Computed values

- BAlN2 (space group P-4m2), O substituting for N, under -1% of biaxial strain in the (001) plane (on the ordered crystal's own axes), 6.25% O: PBE0 (remark: doubtful: the moment doesn't fit the electron count, so bands are partly filled on this k-mesh) computed widest gap near the Fermi level 2.588 eV, computed gap between filled and empty levels 0.000 eV, net spin moment of the cell 0.750 μB, largest spin moment on one atom 0.207 μB
- Al2In2Sb3As (space group Cmm2): DFT (PBE) volume 31.6 Å³/atom
- CdZnCl4 (space group P2/m, monoclinic): PET-OMat-S+D3(BJ) (machine-learned potential) shear modulus (Hill average) 10.03 GPa, Young's modulus (Hill average) 26.18 GPa
- Cd4Se3S (space group Pm-3m, cubic), neutral Se monovacancy (V_Se), supercell size: 32 atoms: DFT (r2SCAN) (remark: doubtful: the average over energy may be far from the value at the Fermi level itself, and can even change the other way) density of states within about 0.4 eV of the Fermi level 0.122 states/eV per atom